DFT results

atomic H adsorbed on Co/Si-terminated CoSi2(110) by RPBE//rev-vdW-DF2 (remark: the same calculation in rev-vdW-DF2 missed its lab check) => E_f [reference species: H2(g)] -0.14 eV
gas-phase reaction Sn(dmap)2 → Sn(dmap) + dmap, dmap: 1-dimethylamino-2-propoxo by a collision-limit estimate on ωB97M(2)//PBE0-D3(BJ) (remark: not checked against measurements) => log10 of an upper bound on the high-pressure rate constant in s⁻¹ at 200 °C -23.0, log10 of an upper bound on the high-pressure rate constant in s⁻¹ at 300 °C -15.2, log10 of an upper bound on the high-pressure rate constant in s⁻¹ at 400 °C -9.7
single Re atom on suspended single-layer 1H-WS2 with one V_S in the top face by r2SCAN+rVV10 (remark: this method missed its lab check) => energy at the most stable site relative to bulk Re 3.29 eV, energy change on moving one Re atom from the bulk to the transition state for crossing the sheet 7.61 eV, ΔE_min (ref. adatom on pristine sheet) -3.52 eV, energy at the through-sheet saddle point with respect to an adatom on the defect-free sheet 0.80 eV
amorphous HfO2 with 6.7 OH per nm², reaction O-H* + HfCp(NMe2)3 → O-Hf(C5H5)(NMe2)2* + HNMe2 (HfCp(NMe2)3 = (cyclopentadienyl)tris(dimethylamido)hafnium) at a full inhibitor layer of trimethoxy(propyl)silane (bound by Si(nPr)(OMe)3 + H* → SiC5H13O2* + CH4O; 2.5 per nm²), less one molecule per cell,, 1.19 nm² cell by optB88-vdW//r2SCAN+rVV10 (remark: not checked against measurements; one patch of a glass that a learned potential made) => apparent activation energy relative to the separated reactants 0.18 eV, activation barrier from the adsorbed state 1.51 eV, change in transition-state energy due to the inhibitor (inhibited − uninhibited, most favorable site on each) 1.91 eV, E(adsorbed products) − E(separated reactants) -0.61 eV, net reaction energy with reactants and products at infinite separation -0.58 eV
aqueous cleavage of the B-O bond of B(OH)2-OSi(OH)3 (a cluster model of borosilicate glass) by water (helped by ethylenediamine), 3 further explicit waters, etchant at 1 mol/L, associative path by ωB97M-V/SMD//B3LYP-D4 (remark: this method missed its lab check) => Gibbs free energy barrier at 25 °C (largest rise from the reactants or any preceding minimum) 44.9 kJ/mol, log10(k_Eyring/s⁻¹) per bond at 25 °C with 1 mol/L etchant 4.9
reaction Ru(acac)2(CO)2(g) + 2 BH3(g) → Ru(s) + 2 BH2OC(CH3)(CHC(CH3)(O))(g) + 1/2 C2H4(g) + CO2(g), acac: acetylacetonate by CCSD(T) with measured sublimation enthalpies => reaction enthalpy at 298 K -3.78 eV
SO2Cl2 adsorbed on the α-cristobalite SiO2 (101) surface (4.9 single silanols nm⁻²), coverage 0.61 per nm², intact by rev-vdW-DF2//r2SCAN+rVV10 (remark: the same calculation in r2SCAN+rVV10 missed its lab check) => adsorption energy, defined as E(adsorbate/surface) − E(surface) − E(free adsorbate) -0.40 eV
β-NbPd3, r2SCAN structure, axes c < a < b by r2SCAN => specific Sharvin conductance, (001) plane 0.263 ×10¹⁵ S/m², specific Sharvin conductance, (100) plane 0.598 ×10¹⁵ S/m², specific Sharvin conductance, (010) plane 0.203 ×10¹⁵ S/m², specific Sharvin conductance, (110) plane 0.558 ×10¹⁵ S/m², specific Sharvin conductance, (101) plane 0.440 ×10¹⁵ S/m², specific Sharvin conductance, (011) plane 0.262 ×10¹⁵ S/m²
single F-for-O substitution in amorphous-phase InGaZnO4, at an O site originally bonded to Zn at 1.91 Å, In at 2.09 Å, In at 2.18 Å, In at 2.27 Å by HSE06 (remark: a learned potential made the glass; not checked against measurements; one site in one model) => reaction energy for filling the oxygen vacancy with ½F2 (charge state 0 → +1, Fermi level at the CBM, negative if favorable) -3.85 eV, reaction energy for filling the oxygen vacancy with ½F2 (charge state +2 → +1, Fermi level at the CBM, negative if favorable) -5.19 eV
reaction Al(acac)(CH3)* → Al(acac)* + CH3* on Rh(111), acac: acetylacetonate by rev-vdW-DF2 => stretched Al-C bond length in the TS geometry (bond breaking) 2.92 angstrom, magnitude of the imaginary frequency at the transition state in the rigid-slab approximation 115 1/cm, q_Bader(ads) at the TS 0.62 e, ZPE difference between transition state and initial state -0.03 eV
gas-phase dissociative ionization e⁻ + BMe(OMe)2 → BMe(OMe) + OCH3⁺ (rearranged) + 2 e⁻ by PBE0-D3(BJ)//ωB97X-D3(BJ) (remark: not checked against measurements) => thermodynamic threshold energy at 0 K 12.84 eV
the reaction Mo(C6H6)2* → Mo(cyclo[CCHCHCHCHCH])(C6H6)* + H* on Si-terminated hexagonal MoSi2(10-11) by harmonic transition-state theory on r2SCAN+rVV10//rev-vdW-DF2 (remark: the same calculation in rev-vdW-DF2 missed its lab check on barriers) => log10 of the forward rate constant in s⁻¹ at 200 °C 0.6, log10 of the forward rate constant in s⁻¹ at 300 °C 2.6, log10 of the forward rate constant in s⁻¹ at 400 °C 4.0, log10(k_rev/s⁻¹) at 300 °C, per site at unit coverages -14.6, log10 of the reactive uptake coefficient per gas-surface collision at T = 300 °C -2.3
a-In–Ga–Zn–O with cation ratio In:Ga:Zn = 1:3:6, H atom (neighbours Ga at 1.59 Å (which has 3 O); nearest O at 2.54 and 2.71 Å) at interstitial H (charge -1; as H on metal; nearest metals Ga at 1.6 Å, Ga at 2.3 Å, Zn at 2.6 Å, Zn at 3.1 Å and Zn at 3.3 Å) by HSE06 on r2SCAN geometries (remark: such values missed their lab check, which had only other elements; a learned potential made the glass; usually not the lowest form at this charge) => ²H NMR quadrupolar coupling parameter C_Q 0.076 MHz, asymmetry η_Q of the quadrupole coupling tensor 0.07
reaction PtOF(g) → PtO(g) + F(g) by CCSD(T)//ωB97X-D3(BJ) (remark: not checked against measurements; a ground state's spin is unsure) => BDE at 0 K 3.77 eV
amorphous Ga-Zn oxide (Ga:Zn = 5:1), O atom (neighbours Ga at 1.86 Å (which has 4 O), Ga at 1.90 Å (4 O), Ga at 1.97 Å (3 O); 2.76 Å from the defect) at an O vacancy (charge +1; the missing O was bonded to 2 Ga and 1 Zn; nearest metals Ga at 1.8 Å, Zn at 2.0 Å, Ga at 2.7 Å, Ga at 3.2 Å and Ga at 3.7 Å) by r2SCAN (remark: a learned potential made the glass; this form is never the stable one in HSE06) => s contribution to the local spin moment in the PAW sphere 0.009 electrons, α minus β p-electron population in the atom's PAW sphere 0.068 electrons
the gas-phase ion-pair formation e⁻ + SbCl2(NHMe) → SbCl(NHMe)⁺ + Cl⁻ + e⁻ by r2SCAN-D4//ωB97X-D3(BJ) (remark: not checked against measurements) => thermodynamic threshold energy at 0 K 6.93 eV
TiN(111) + 1 ML O (next-layer N sites) + 1/3 ML H (on O), TiCl4 adsorbed, 0.93 nm² cell, gas at 10 Pa by transition-state theory on optB88-vdW//r2SCAN+rVV10 (remark: not checked against measurements) => log10 θ_eq of the intact molecule at 250 °C, neglecting reactions -5.1
t-phase HfO2 (space group P42/nmc) with 9.38 cation% Y and 9.38 cation% P, stress-free, one quasi-random Hf26Y3P3O64 cell by PBEsol (remark: not checked against measurements; the tetragonal cell is distorted, and is tetragonal only on average) => smallest pseudocubic lattice constant 5.074 angstrom, intermediate axis length of the pseudocubic unit cell 5.105 angstrom, largest pseudocubic lattice parameter 5.159 angstrom
an isolated pair of neutral K and Sc atoms, lowest electronic state found, relative to the separate atoms by scalar-relativistic MP2 (remark: not checked against measurements) => potential energy of interaction with the atoms 0.2 Å apart 7757.1 eV, potential energy of interaction with the atoms 0.25 Å apart 4986.7 eV, potential energy of interaction with the atoms 0.3 Å apart 3290.8 eV, potential energy of interaction with the atoms 0.35 Å apart 2254.9 eV, potential energy of interaction with the atoms 0.4 Å apart 1603.0 eV, potential energy of interaction with the atoms 0.45 Å apart 1170.5 eV
GaN, strontium at the gallium position, net spin 1 μB at charge 0 and 0 μB at charge -1 by HISS + one-dimensional multiphonon theory with HSE06 coupling (remark: from an extrapolated curve; near or past the s-wave limit, so it only shows fast capture; such values missed their lab check badly, and real capture can be far faster) => direct multiphonon hole capture cross-section at room temperature, charge state -1 2.3e-14 cm²
ZnO, osmium at the zinc position, charge +2, atom: Zn with 3 O at 1.90 Å, 5.3 Å from the defect by PBEsol ΔSCF on r2SCAN geometries (remark: such values missed their lab check, which had only other elements; less sure, as charge may have moved towards the hole) => Zn 2p core-electron binding energy shift (ΔCEBE) relative to the pristine lattice 1.32 eV
4H-SiC (#186), copper at the carbon position, 4H polytype, quasi-cubic (k) C site, charge +3, Cu relaxed off the site, no free-carrier scattering, averaged over directions by HSE06 (partly with r2SCAN force constants) + T-matrix and Boltzmann transport (remark: the same calculation in r2SCAN missed its lab check on dopants that give free carriers; the defect's scattering is probably a little low; may not be converged in the phonon mesh; from a small supercell, whose images affect the defect strongly) => lattice thermal conductivity at room temperature for a defect concentration of 1 × 10¹⁷ cm⁻³ 468 W m⁻¹ K⁻¹, lattice thermal conductivity at room temperature for a defect concentration of 1 × 10¹⁸ cm⁻³ 442 W m⁻¹ K⁻¹, phononic thermal conductivity at room temperature with 1 × 10¹⁹ defects per cubic centimetre 331 W m⁻¹ K⁻¹, κ_ph (T = 300 K, N_def = 1 × 10²⁰ cm⁻³) 144 W m⁻¹ K⁻¹
SiHBr2 + Cl⁻ channel of DEA to gaseous SiHClBr2 by PBE0-D3(BJ)//ωB97X-D3(BJ) (remark: not checked against measurements) => thermodynamic threshold energy at 0 K 0.98 eV
CN/NiSi(010) (Ni/Si-terminated, axis convention b < a < c) by r2SCAN+rVV10//rev-vdW-DF2 (remark: the same calculation in rev-vdW-DF2 missed its lab check) => formation energy relative to CH4(g), NH3(g) and H2(g) 2.22 eV